bare Mo(110) versus amorphous SiO2 with 4.1 OH per nm², initial uptake of MoCl5 after the inhibitor pyridine (100 Pa; a layer with a one-molecule gap in each cell wherever it stays), precursor at 10 Pa
functional: transition-state theory on optB88-vdW//r2SCAN+rVV10 (no better than guessing on published processes)
remark: r2SCAN+rVV10 missed its lab check on sticking probabilities; first steps on ideal surfaces, not a film's selectivity; one patch of a glass that a learned potential made; the limits are for a further step that takes 1 s or no time; the slab has a lower form; this approach missed its lab check on selectivity; uptake on Mo(110) may be too high; uptake on SiO2 may be too low
lower limit of log10 of the uptake rate on Mo(110) over that on SiO2 (550 °C): -1.7
upper limit of log10 of the uptake rate on Mo(110) over that on SiO2 (550 °C): 1.0